Calculated properties

ZrV2O6 in Cm, ↑↑↓ spin order
functional: HSE06
max. atomic spin moment ms: 0.978 μ_B

CrAuSe4 in P2/m, spins up-up-down
functional: rMS-RPBEl
max. atomic spin moment ms: 3.012 μ_B
ΔE relative to the FM-initialised state: -8.226 meV per Cr atom

C15 HfMo2
functional: HSE06
theoretical bandgap: 0.00 eV
experiment: HfMo2 (Laves): band gap 0 eV (a metal, no gap)

BaAg2HfTeS2Se in P1
functional: r2SCAN
CBM effective mass: 0.94 m0

HfZrMoSe6 in P312
functional: rev-vdW-DF2
mean atomic volume: 23.1 Å3/atom

Sr2ZnAsPO8 in R3m
functional: MACE-MPA-0 (machine-learned potential)
ΔHf: -2.29 eV atom⁻¹

CaMn2NP in Cmcm
functional: PBEsol+DMFT
maximum long-time d-shell magnetic moment in the paramagnetic phase: 1.104 μ_B
largest instantaneous d-shell moment m_inst: 2.242 μ_B
quasiparticle mass renormalization: 2.401

NdS3 in Cmcm, at a pressure of 0.5 GPa
functional: rev-vdW-DF2
mean atomic volume: 20.2 Å3/atom

Ti6NbAl5 in Cmmm, +1.6% (010) biaxial strain
functional: HSE06
mean atomic volume: 16.5 Å3/atom

Ba2STe in P4/nmm
functional: r2SCAN
mean atomic volume: 42.8 Å3/atom

Bi8SeS5Te6 in Pm
functional: rev-vdW-DF2
ΔHf: -0.35 eV atom⁻¹

CsKPb2As2 in P3m1
functional: PBEsol
B0: 23 GPa